Computed values

## 4H-SiC slab with SiO<sub>2</sub>-covered polar surfaces, C atom (bonded to 3 Si at 1.79 to 1.80 Å; 2.4 Å from the defect's centre; 1.0 Å into the 4H-SiC from the interface at the Si face (0001) of 4H-SiC) at a Si vacancy with added 2 H (charge -1; spin moment 1 μB; 3.4 Å into the 4H-SiC from the interface at the Si face (0001) of 4H-SiC) in a stack
PBEsol ΔSCF on HSE06 geometries results
remark: atoms' shifts narrowly missed their lab check; one small model of the interface
initial-state part of the C 1s shift (relative to the same atom without the defect): -1.67 eV
final-state (screening) part of the C 1s shift (relative to the same atom without the defect): -0.31 eV

## 3C-SiC(001)-2×1 with H on all other surface sites, reaction SiH2(g) → SiH2* (addition to dangling bonds; the Si atom bridges the two sites) at the two atoms of one dimer (bare Si and bare Si), 1.52 nm² supercell
RPBE//r2SCAN+rVV10 results
remark: not checked against measurements; a structure isn't fully relaxed
reaction energy (from the separated reactants to the product, at the best site found): -3.13 eV

## SnSSe (S-Sn-Se from the top) on PtSe<sub>2</sub> in the AbC BcA stacking, stacking listed bottom to top, anions in uppercase, layers strained to a common in-plane lattice constant
r2SCAN+rVV10 results
remark: not checked against measurements
valence band maximum relative to the vacuum above (at 0.31 of the way from Γ to K): -6.155 eV
share of the valence band maximum on layer 1 from the bottom: 84 %
share of the valence band maximum on layer 2 from the bottom: 16 %
conduction band minimum relative to the vacuum above (at M): -5.342 eV
share of the conduction band minimum on layer 1 from the bottom: 3 %
share of the conduction band minimum on layer 2 from the bottom: 97 %

## α-Al2O3 (R-3c), Li on Al's site, net spin 2 μB at charge +2 and 1 μB at charge +1
HSE06 results
remark: the carrier changes its orbital on the way; from an extrapolated curve; such barriers missed their lab check, and real ones can be far lower
classical capture barrier from the configuration-coordinate curves (hole capture at charge +1): 0.20 eV
Marcus capture barrier (hole capture at charge +1): 0.21 eV

## amorphous indium zinc oxide with an atomic In:Zn ratio of 2:1, O atom (bonded to 3 In and 1 Zn; 3.73 Å from the defect) at interstitial H (charge -1; as a hydroxyl; nearest metals In at 2.5 Å, Zn at 2.5 Å, In at 2.6 Å, In at 2.7 Å and In at 3.0 Å)
HSE06 on r2SCAN geometries results
remark: such values missed their lab check; a learned potential made the glass; it may ionize in a larger cell; metals trap two of the electrons, and in HSE06 such forms are almost never as stable as charge +1
quadrupole coupling C_Q of ¹⁷O: 2.41 MHz

## GeS<sub>2</sub> glass, reaction Ge-S + H2 → Ge-H + H-S of one molecule with one Ge-S bond, at the bond with the lowest-energy activated complex found
PBE0-D3(BJ) on r2SCAN+rVV10 geometries results
remark: barely checked against measurements; a learned potential made the glass; probably about 0.2 eV too low, to judge by coupled cluster on molecules; a higher saddle may lie on the way
activation barrier (from the molecule's lowest state beside the bond): 0.64 eV

## N on O's site near the interface of amorphous SiO2 on amorphous InGaZnO4, 6.5 Å into the amorphous InGaZnO4 from interface 1, at a site bonded to 1 Ga + 1 In + 1 Zn
r2SCAN results
remark: one site in one model; includes a wider rearrangement of the stack; not converged with the cell's size; an unsure charge correction; its depth differs with its charge; the same calculation in HSE06 missed its lab check
effective correlation energy U (charge +2): 0.41 eV

## gaseous InCl2(OEt), name: dichloro(ethoxo)indium
binary-encounter-Bethe (BEB) theory on Hartree-Fock orbitals with an ωB97M-V threshold results
remark: this method missed its lab check
peak total electron-impact ionization cross section: 16.0 Å²

## O vacancy with added NH near the interface of amorphous Al<sub>2</sub>O<sub>3</sub> on single-layer MoS<sub>2</sub>, 1.5 Å deep in a-Al<sub>2</sub>O<sub>3</sub>, measured from interface 1
TASK results
remark: one site in one model; shallow levels aren't counted
stable charge across the gap of monolayer MoS2: 0.00 e

## Si-Cl bond cleavage in Si(SiH<sub>3</sub>)<sub>3</sub>-Cl (cluster model of halogen-etched Si) by aqueous HF<sub>2</sub>⁻, 6 additional explicit water molecules, 1 M etchant, associative mechanism
ωB97M-V/C-PCM//B3LYP-D4 results
remark: this method missed its lab check
Gibbs energy of the reactant complex relative to the separated reactants (25 °C): 22.2 kJ/mol
Gibbs energy of the intermediate relative to the separated reactants (adduct, 25 °C): -5.7 kJ/mol
Gibbs energy of the product complex relative to the separated reactants (25 °C): -23.0 kJ/mol

## amorphous In-Ga oxide (In:Ga = 1:2), Ga atom (bonded to 5 O; to 6 O without the defect; 2.31 Å from the defect) at an O vacancy (charge 0; the missing O was bonded to 3 Ga; nearest metals Ga at 1.6 Å, Ga at 1.7 Å, Ga at 2.3 Å, Ga at 2.9 Å and Ga at 3.1 Å)
r2SCAN results
remark: not checked against measurements; a learned potential made the glass; with the core hole its sign may differ
initial-state Ga 1s binding-energy shift (relative to its element's mean in the defect-free film): 0.33 eV
initial-state Ga 1s binding-energy shift (relative to the same atom without the defect): 0.26 eV

## gallium nitride GaN, manganese substituting for gallium next to beryllium substituting for gallium, lowest-energy configuration for each charge state
r2SCAN results
remark: not checked against measurements
relaxation volume (charge +1, Fermi level at the valence band top): -7.1 Å³
relaxation volume (charge +1, Fermi level at the conduction band bottom): -1.4 Å³
slope of the formation energy with tensile biaxial strain in the (001) plane (charge +1, Fermi level at the valence band top): 158 meV/%
slope of the formation energy with tensile strain under uniaxial stress along [100] (charge +1, Fermi level at the valence band top, minimum over orientations): 47 meV/%
slope of the formation energy with tensile strain under uniaxial stress along [100] (charge +1, Fermi level at the valence band top, maximum over orientations): 56 meV/%